Simulation summary

Formula  Case  Theory  Remark  Result
dried amorphous SiO2, with strained, exposed Si and 1.4 free OH per nm²  MoO2Cl2 adsorbed on a full inhibitor layer of butanethiol (bound by BuSH → C4H9S* + H*; 0.7 per nm²), 1.45 nm² cell, gas at 10 Pa  transition-state theory on HSE06-D3(BJ)//r²SCAN+rVV10  not checked against measurements; one patch of a glass that a learned potential made; the slab has a lower form; with estimated vibrations  log10 of the equilibrium site occupancy (fraction of sites) by the intact molecule at 400 °C, neglecting reactions -7.3
amorphous Si<sub>3</sub>N<sub>4</sub> with 4.3×10¹⁴ cm⁻² NH<sub>2</sub> and 4.3×10¹⁴ cm⁻² NH  bis(2,4-dimethylpentadienyl)ruthenium adsorbed on a full inhibitor layer of acetylacetone (enol) (bound by Hacac + NH2* → C5H7O2* + NH3; 3.4 per nm²), 1.16 nm² supercell, gas pressure 10 Pa  transition-state theory on rev-vdW-DF2//r²SCAN+rVV10  not checked against measurements; one patch of a glass that a learned potential made; the slab has a lower form; with estimated vibrations  log10 of the equilibrium site occupancy (fraction of sites) by the intact molecule at 250 °C, neglecting reactions -10.0